Calculated properties

BaRhPO<sub>6</sub> in P312 was studied in PBEsol+DMFT, where its computed band gap equals 0.0 eV. Within GGA-PBEsol, MgIn<sub>2</sub>GeN<sub>4</sub> in I-42m (-1.5% biaxial strain in the (100) plane, other dimensions held) is found to have a computed band gap of 0.9 eV. Within rVV10, HfSnPt<sub>2</sub>Se<sub>8</sub> in P2/m (+1.2% uniaxial strain along [100]) is found to have a computed band gap of 0.0 eV. ZrGeO<sub>4</sub> in Cmmm (+1.5% biaxial strain in the (001) plane) was studied in r2SCANh, where its computed band gap equals 2.8 eV. Experiment gives TiS2 (C6, P-3m1) an optical gap of 0.7 eV (298 K, Ti1+xS2, x near 0). Within LC-ωPBE, cubic TiS<sub>2</sub> in Fd-3m is found to have a computed band gap of 4.4 eV. Within HSEsol, BaAu<sub>2</sub>BAs in I4mm (on the lattice of BaIr2BAs) is found to have a computed band gap of 0.0 eV. Within optB88-vdW, LiHSe in Cc (+0.8% uniaxial strain along [001]) is found to have a computed band gap of 2.7 eV. Within optB88-vdW, HfZrPtSe<sub>6</sub> in P3m1 (+1.12% shear strain between [11-20] and [1-100]) (remark: doubtful: the gap is so narrow that the bands may be crossed or inverted) is found to have a computed band gap of 0.1 eV. Within TASK, Mg<sub>2</sub>NiN<sub>2</sub> in C2/m is found to have a computed band gap of 0.0 eV. Within GW (G0W0 from PBE), cubic perovskite CsHgF<sub>3</sub> (-1.2% biaxial strain in the (111) plane) is found to have a computed band gap of 2.4 eV. HfTa<sub>2</sub>WC<sub>4</sub> in Pmm2 was studied in GGA-PBEsol, where its computed band gap equals 0.0 eV. Y<sub>2</sub>MnZnC in P4/mmm was studied in HSE (remark: doubtful: it relaxed to a cell whose proportions differ from the given one's by over 8%), where its computed band gap equals 0.0 eV. Within HSE12, WTiRh<sub>6</sub> in P-6m2 is found to have a computed band gap of 0.0 eV. RbCd<sub>2</sub>BO<sub>3</sub>Br<sub>2</sub> in R32 (on the lattice of RbZn2BO3Br2) was studied in r²SCAN, where its computed band gap equals 2.9 eV. Within HSE, V<sub>4</sub>MoAl in P4/mmm (at 4 GPa) is found to have a computed band gap of 0.0 eV. Within TM, ZrIrCuIn in F-43m is found to have a computed band gap of 0.0 eV. Within MS1, LuPdSn in P-62m is found to have a computed band gap of 0.0 eV. Within mBJ, Mg6HgO7 in R-3m is found to have a computed band gap of 2.4 eV. Within HSE, LaLuNb<sub>2</sub>O<sub>8</sub> in Cm (-1% biaxial strain in the (001) plane) is found to have a computed band gap of 4.4 eV. Within r²SCAN, Pb<sub>2</sub>CdS<sub>2</sub>Se in Cm (+1% biaxial strain in the (001) plane) is found to have a computed band gap of 1.1 eV. Within HSE, Mg5HgS2Te4 in P3m1 is found to have a computed band gap of 1.5 eV. Rb<sub>4</sub>AlGa<sub>3</sub>Si<sub>2</sub>Ge<sub>2</sub> in Imm2 (+1.6% uniaxial strain along [001]) was studied in r2SCAN50 (remark: doubtful: the k-mesh, or the interpolation on it, may be too coarse), where its computed band gap equals 2.3 eV. CsCl-type RhIn in Pm-3m (-1.6% biaxial strain in the (110) plane) was studied in SCAN, where its computed band gap equals 0.0 eV. Within HSE, Au2Zn in C2/m is found to have a computed band gap of 0.0 eV. Within LDA, SO<sub>2</sub> in Aea2 (at 1 GPa) is found to have a computed band gap of 1.9 eV. Within HSE, RbRhS<sub>2</sub> in R-3m is found to have a computed band gap of 2.1 eV. NiCuPb<sub>2</sub> in P-3m1 was studied in LDA, where its computed band gap equals 0.0 eV. SrCdC<sub>2</sub>N<sub>4</sub> in P2/m was studied in GGA-PBEsol, where its computed band gap equals 2.1 eV. CaCu2GaGe in I4mm was studied in GGA-PBEsol, where its computed band gap equals 0.0 eV. Within AM05, Hf<sub>3</sub>ZrMo<sub>6</sub>Cr<sub>2</sub> in R3m is found to have a computed band gap of 0.0 eV. Al<sub>4</sub>Se<sub>3</sub>SCl<sub>4</sub> in P1 was studied in HSE06+D3, where its computed band gap equals 4.6 eV. Within HSE03, Zr2Zn2Sn in Cmmm is found to have a computed band gap of 0.0 eV.